Relaxed structures from a DFT study of cyclo[CCH(O)CH2CH2CCHCH2CH2] adsorbed on Rh(100)

They can include metastable forms and reference structures, such as a clean host or a free molecule. Learned potentials proposed many of the starting structures, and made any amorphous part.

A slab (C8H10ORh80), relaxed in rev-vdW-DF2 with the first 48 atoms held:
99
Lattice="10.7803 0 0 0 10.7803 0 0 0 25" pbc="T T F"
Rh 0 0 6
Rh 2.695 0 6
Rh 5.39 0 6
Rh 8.085 0 6
Rh 0 2.695 6
Rh 2.695 2.695 6
Rh 5.39 2.695 6
Rh 8.085 2.695 6
Rh 0 5.39 6
Rh 2.695 5.39 6
Rh 5.39 5.39 6
Rh 8.085 5.39 6
Rh 0 8.085 6
Rh 2.695 8.085 6
Rh 5.39 8.085 6
Rh 8.085 8.085 6
Rh 1.347 1.347 7.906
Rh 4.043 1.347 7.906
Rh 6.738 1.347 7.906
Rh 9.433 1.347 7.906
Rh 1.347 4.043 7.906
Rh 4.043 4.043 7.906
Rh 6.738 4.043 7.906
Rh 9.433 4.043 7.906
Rh 1.347 6.738 7.906
Rh 4.043 6.738 7.906
Rh 6.738 6.738 7.906
Rh 9.433 6.738 7.906
Rh 1.347 9.433 7.906
Rh 4.043 9.433 7.906
Rh 6.738 9.433 7.906
Rh 9.433 9.433 7.906
Rh 0 0 9.811
Rh 2.695 0 9.811
Rh 5.39 0 9.811
Rh 8.085 0 9.811
Rh 0 2.695 9.811
Rh 2.695 2.695 9.811
Rh 5.39 2.695 9.811
Rh 8.085 2.695 9.811
Rh 0 5.39 9.811
Rh 2.695 5.39 9.811
Rh 5.39 5.39 9.811
Rh 8.085 5.39 9.811
Rh 0 8.085 9.811
Rh 2.695 8.085 9.811
Rh 5.39 8.085 9.811
Rh 8.085 8.085 9.811
Rh 6.732 1.331 11.724
Rh 9.444 1.341 11.718
Rh 1.349 1.355 11.735
Rh 4.029 1.352 11.732
Rh 1.347 4.037 11.739
Rh 6.733 4.045 11.721
Rh 9.428 4.048 11.735
Rh 4.043 4.053 11.746
Rh 1.353 6.733 11.723
Rh 4.062 6.726 11.749
Rh 6.74 6.748 11.736
Rh 9.42 6.723 11.745
Rh 1.348 9.434 11.722
Rh 4.05 9.434 11.729
Rh 6.746 9.436 11.738
Rh 9.433 9.427 11.727
Rh 2.703 0.002 13.549
Rh 0.015 5.392 13.548
Rh 0.007 8.071 13.549
Rh 5.393 8.095 13.55
Rh 8.159 0.029 13.618
Rh 2.672 2.693 13.566
Rh 5.385 2.694 13.595
Rh 2.684 5.388 13.555
Rh 5.353 5.388 13.644
Rh 8.136 5.397 13.609
Rh 2.694 8.088 13.553
Rh 8.092 8.105 13.554
Rh 0.042 10.746 13.553
Rh 5.381 10.765 13.556
Rh 8.026 2.679 13.655
Rh 10.706 2.658 13.654
C 9.356 2.354 15.162
C 6.632 2.711 15.192
O 6.8 5.172 15.164
C 8.956 0.954 15.434
H 5.921 0.692 15.528
H 9.822 0.283 15.664
H 9.912 4.312 15.805
C 6.807 3.993 15.978
C 6.521 1.472 16.072
C 9.402 3.431 16.241
C 7.853 0.79 16.479
H 5.937 4.105 16.662
H 7.665 10.5 16.657
C 8.065 3.918 16.876
H 5.927 1.711 16.975
H 10.053 3.079 17.065
H 8.231 4.922 17.3
H 8.215 1.206 17.439
H 7.799 3.266 17.721

A slab (C8H10ORh80), relaxed in rev-vdW-DF2 with the first 48 atoms held:
99
Lattice="10.7803 0 0 0 10.7803 0 0 0 25" pbc="T T F"
Rh 0 0 6
Rh 2.695 0 6
Rh 5.39 0 6
Rh 8.085 0 6
Rh 0 2.695 6
Rh 2.695 2.695 6
Rh 5.39 2.695 6
Rh 8.085 2.695 6
Rh 0 5.39 6
Rh 2.695 5.39 6
Rh 5.39 5.39 6
Rh 8.085 5.39 6
Rh 0 8.085 6
Rh 2.695 8.085 6
Rh 5.39 8.085 6
Rh 8.085 8.085 6
Rh 1.347 1.347 7.906
Rh 4.043 1.347 7.906
Rh 6.738 1.347 7.906
Rh 9.433 1.347 7.906
Rh 1.347 4.043 7.906
Rh 4.043 4.043 7.906
Rh 6.738 4.043 7.906
Rh 9.433 4.043 7.906
Rh 1.347 6.738 7.906
Rh 4.043 6.738 7.906
Rh 6.738 6.738 7.906
Rh 9.433 6.738 7.906
Rh 1.347 9.433 7.906
Rh 4.043 9.433 7.906
Rh 6.738 9.433 7.906
Rh 9.433 9.433 7.906
Rh 0 0 9.811
Rh 2.695 0 9.811
Rh 5.39 0 9.811
Rh 8.085 0 9.811
Rh 0 2.695 9.811
Rh 2.695 2.695 9.811
Rh 5.39 2.695 9.811
Rh 8.085 2.695 9.811
Rh 0 5.39 9.811
Rh 2.695 5.39 9.811
Rh 5.39 5.39 9.811
Rh 8.085 5.39 9.811
Rh 0 8.085 9.811
Rh 2.695 8.085 9.811
Rh 5.39 8.085 9.811
Rh 8.085 8.085 9.811
Rh 1.341 1.345 11.713
Rh 4.054 1.343 11.735
Rh 9.414 1.361 11.742
Rh 1.353 4.047 11.73
Rh 4.044 4.036 11.732
Rh 6.738 4.036 11.715
Rh 9.439 4.039 11.728
Rh 1.352 6.729 11.733
Rh 4.029 6.742 11.736
Rh 6.738 6.739 11.734
Rh 9.428 6.731 11.731
Rh 1.35 9.424 11.719
Rh 4.054 9.431 11.743
Rh 6.729 9.439 11.737
Rh 9.426 9.439 11.72
Rh 6.735 1.36 11.756
Rh 2.691 0.008 13.54
Rh 0.011 2.687 13.542
Rh 2.677 2.657 13.532
Rh 10.773 5.398 13.532
Rh 8.087 8.102 13.544
Rh 10.764 8.093 13.547
Rh 0.002 10.777 13.549
Rh 8.075 2.628 13.64
Rh 8.103 5.436 13.575
Rh 2.66 8.145 13.564
Rh 5.384 10.779 13.572
Rh 8.082 10.765 13.553
Rh 5.378 2.756 13.66
Rh 2.671 5.432 13.698
Rh 5.42 5.402 13.669
Rh 5.362 8.036 13.677
H 2.528 4.298 15.044
O 7.956 4.065 15.124
C 5.49 4.078 15.238
C 4.955 6.699 15.183
C 3.519 6.389 15.394
H 2.898 7.2 15.826
C 3.167 5.019 15.885
C 6.814 4.279 15.961
H 7.837 6.153 16.035
C 4.33 4.086 16.24
H 3.941 3.058 16.349
C 5.797 6.725 16.463
H 2.373 5.028 16.646
C 6.97 5.721 16.567
H 6.235 7.732 16.575
H 6.889 3.529 16.778
H 4.696 4.381 17.243
H 5.118 6.6 17.326
H 7.266 5.645 17.626

A slab (C8H10ORh80), relaxed in rev-vdW-DF2 with the first 48 atoms held:
99
Lattice="10.7803 0 0 0 10.7803 0 0 0 25" pbc="T T F"
Rh 0 0 6
Rh 2.695 0 6
Rh 5.39 0 6
Rh 8.085 0 6
Rh 0 2.695 6
Rh 2.695 2.695 6
Rh 5.39 2.695 6
Rh 8.085 2.695 6
Rh 0 5.39 6
Rh 2.695 5.39 6
Rh 5.39 5.39 6
Rh 8.085 5.39 6
Rh 0 8.085 6
Rh 2.695 8.085 6
Rh 5.39 8.085 6
Rh 8.085 8.085 6
Rh 1.347 1.347 7.906
Rh 4.043 1.347 7.906
Rh 6.738 1.347 7.906
Rh 9.433 1.347 7.906
Rh 1.347 4.043 7.906
Rh 4.043 4.043 7.906
Rh 6.738 4.043 7.906
Rh 9.433 4.043 7.906
Rh 1.347 6.738 7.906
Rh 4.043 6.738 7.906
Rh 6.738 6.738 7.906
Rh 9.433 6.738 7.906
Rh 1.347 9.433 7.906
Rh 4.043 9.433 7.906
Rh 6.738 9.433 7.906
Rh 9.433 9.433 7.906
Rh 0 0 9.811
Rh 2.695 0 9.811
Rh 5.39 0 9.811
Rh 8.085 0 9.811
Rh 0 2.695 9.811
Rh 2.695 2.695 9.811
Rh 5.39 2.695 9.811
Rh 8.085 2.695 9.811
Rh 0 5.39 9.811
Rh 2.695 5.39 9.811
Rh 5.39 5.39 9.811
Rh 8.085 5.39 9.811
Rh 0 8.085 9.811
Rh 2.695 8.085 9.811
Rh 5.39 8.085 9.811
Rh 8.085 8.085 9.811
Rh 4.033 1.346 11.731
Rh 6.741 1.349 11.727
Rh 1.351 1.356 11.729
Rh 4.048 4.045 11.725
Rh 9.434 4.03 11.737
Rh 1.331 4.059 11.749
Rh 1.343 6.729 11.727
Rh 4.043 6.742 11.735
Rh 6.739 6.727 11.744
Rh 9.424 6.731 11.708
Rh 1.354 9.45 11.722
Rh 4.04 9.429 11.736
Rh 6.724 9.437 11.729
Rh 9.426 9.447 11.716
Rh 9.454 1.33 11.751
Rh 6.759 4.059 11.754
Rh 5.385 0 13.547
Rh 8.056 0.01 13.549
Rh 2.712 5.387 13.547
Rh 2.721 0.026 13.565
Rh 0.013 2.683 13.579
Rh 2.703 2.708 13.552
Rh 5.387 2.694 13.552
Rh 8.082 2.691 13.574
Rh 0.044 5.401 13.612
Rh 5.38 5.394 13.556
Rh 2.64 8.116 13.635
Rh 5.379 8.09 13.562
Rh 8.098 8.096 13.578
Rh 10.758 8.084 13.625
Rh 8.049 5.41 13.652
Rh -0.001 10.776 13.705
H 9.432 2.71 14.708
O 9.495 5.672 15.179
C 9.363 8.129 15.152
C 1.294 8.394 15.15
C 1.045 9.814 15.483
H 8.405 10.005 15.683
H 1.755 6.398 15.762
C 10.518 10.327 15.771
H 1.9 10.417 15.844
C 9.509 6.865 15.975
C 9.321 9.419 15.966
C 1.33 7.313 16.22
H 10.467 0.501 16.308
H 8.631 6.781 16.653
C 10.759 6.944 16.886
H 2.032 7.613 17.021
H 9.18 9.211 17.048
H 0.093 5.972 17.391
H 10.529 7.681 17.672
